First-principles data

| Crystal | Case | Theory | Remark | Initial-state Ga 1s binding-energy shift (relative to its element's mean in the defect-free film) [eV] | Initial-state Ga 1s binding-energy shift (relative to the same atom without the defect) [eV] |
|---|---|---|---|---|---|
| amorphous phase of InGaZnO4 (3 K/ps quench) | Ga atom (neighbours O at 1.81, 1.85, 1.87 and 1.87 Å; nearest metal Zn at 2.80 Å; 2.29 Å from the defect) at an O vacancy (charge +2; the missing O was bonded to 2 In, 1 Ga and 1 Zn; nearest metals In at 2.0 Å, Zn at 2.1 Å, Ga at 2.3 Å, In at 2.8 Å and In at 2.8 Å) | r²SCAN | not checked against measurements; a learned potential made the glass; includes a lasting rearrangement of the glass; without the cell's charged background, about 0.2 eV higher per unit of positive charge; with the core hole its sign may differ | 0.03 | 0.41 |
| amorphous InGaZnO_x (In/Ga/Zn molar ratio 1/3/2) | Ga atom (bonded to 5 O; to 6 O without the defect; 3.85 Å from the defect) at interstitial H (charge -1; as a hydroxyl; nearest metals Zn at 2.4 Å, In at 2.7 Å, Ga at 2.7 Å, Zn at 2.7 Å and In at 2.8 Å) | r²SCAN | not checked against measurements; a learned potential made the glass; metals trap two of the electrons, and in HSE06 such forms are almost never as stable as charge +1; includes a lasting rearrangement of the glass; without the cell's charged background, about 0.2 eV higher per unit of positive charge; with the core hole its sign may differ | -0.34 | 0.11 |
| amorphous GaZnO_x (Ga/Zn = 1/1) | Ga atom (bonded to 5 O; 2.36 Å from the defect) at interstitial H (charge -1; as a hydroxyl; nearest metals Ga at 2.4 Å, Zn at 2.4 Å, Zn at 2.7 Å, Zn at 3.1 Å and Zn at 3.2 Å) | r²SCAN | not checked against measurements; a learned potential made the glass; metals trap two of the electrons, and in HSE06 such forms are almost never as stable as charge +1; includes a lasting rearrangement of the glass; without the cell's charged background, about 0.2 eV higher per unit of positive charge; with the core hole its sign may differ | -0.17 | 0.17 |
| amorphous-phase Ga2O3 | Ga atom (bonded to 5 O; to 4 O without the defect; 3.42 Å from the defect) at an O vacancy holding one H (charge +1; as H on metal; the missing O was bonded to 3 Ga; nearest metals Ga at 1.8 Å, Ga at 2.0 Å, Ga at 2.3 Å, Ga at 3.1 Å and Ga at 3.2 Å) | r²SCAN | not checked against measurements; a learned potential made the glass; without the cell's charged background, about 0.2 eV higher per unit of positive charge; with the core hole its sign may differ | 0.33 | -0.34 |
| amorphous InGaZnO_x (In/Ga/Zn molar ratio 2/2/1) | Ga atom (bonded to 4 O and 1 H; to 4 O without the defect; 1.91 Å from the defect) at interstitial H (charge -1; as H on metal; nearest metals In at 1.8 Å, Ga at 1.9 Å, Zn at 3.3 Å, In at 3.4 Å and In at 3.4 Å) | r²SCAN | not checked against measurements; a learned potential made the glass; usually not the lowest form at this charge; includes a lasting rearrangement of the glass; without the cell's charged background, about 0.2 eV higher per unit of positive charge; with the core hole its sign may differ | 0.02 | 0.09 |
| amorphous In-Ga-Zn oxide (In:Ga:Zn = 4:2:3) | Ga atom (bonded to 4 O; 3.86 Å from the defect) at an O vacancy (charge +2; the missing O was bonded to 3 In; nearest metals In at 2.3 Å, In at 2.4 Å, In at 2.7 Å, Ga at 3.0 Å and Zn at 3.1 Å) | r²SCAN | not checked against measurements; a learned potential made the glass; includes a lasting rearrangement of the glass; without the cell's charged background, about 0.2 eV higher per unit of positive charge; with the core hole its sign may differ | 0.54 | 0.44 |